First-principles data

antiparallel bilayer of boron phosphide in Ab Ba stacking, stacking sequence read from the bottom up, capital letters denote anions
functional: rev-vdW-DF2
remark: not checked against measurements
VBM relative to the vacuum level above: -5.288 eV
conduction band edge with respect to the vacuum level above the slab: -4.393 eV

6-layer WS2 in AbA BcB CaC BcB CaC AbA stacking, stacking sequence read from the bottom up, capital letters denote anions
functional: HSE06 on r²SCAN+rVV10 geometries
remark: not checked against measurements
Ev(Γ) vs. top-surface vacuum level: -5.575 eV
layer-resolved VBM weight (layer 1, numbered bottom to top): 2 %
layer-resolved VBM weight (layer 2, numbered bottom to top): 12 %
layer-resolved VBM weight (layer 3, numbered bottom to top): 28 %
layer-resolved VBM weight (layer 4, numbered bottom to top): 30 %
layer-resolved VBM weight (layer 5, numbered bottom to top): 22 %